Computed values

Formula & Symmetry & Method & Bulk modulus K [GPa] \\
\hline
Cs$_3$F$_2$Cl & P-3m1 & PBEsol & 21 \\
Zr3N2 & Immm & r²SCAN & 192 \\
wolframite-type magnesium molybdate & - & PBEsol & 137 \\
K$_2$ICl & P4/mmm & LDA & 18 \\
Fe2Ga3 & P-3m1 & MACE-MPA-0 (machine-learned potential) & 108 \\
HgZn4SeTe4 & R3m & Stillinger-Weber (force field) & 54 \\
CaNi$_2$Ga intermetallic & P6$_3$/mmc & PBEsol & 72 \\
Rh2Ni3 & Immm & PET-OMat-S (machine-learned potential) & 197 \\
Cd$_5$SeTe$_4$ & Imm2 & bond-order (force field) & 40 \\
yttrium iron nickel telluride (Y$_{10}$FeNiTe$_8$) & P4/m & MACE-MPA-0 (machine-learned potential) & 55 \\
Rb3KC4O4 & Amm2 & SevenNet-0 (machine-learned potential) & 19 \\
Ti$_5$VGa$_6$ intermetallic & Immm & PBEsol & 134 \\
Mn$_6$Fe$_6$Co$_2$Ni intermetallic & Cm & MEAM (force field) & 164 \\
Fe$_7$Co intermetallic & Fmmm & PET-OMat-S (machine-learned potential) & 60 \\
antiperovskite SnBa$_3$O & - & PBEsol & 41 \\
Ir1 Pt2 Rh3 Ru1 & Cm & PET-OMAD-S (machine-learned potential) & 309 \\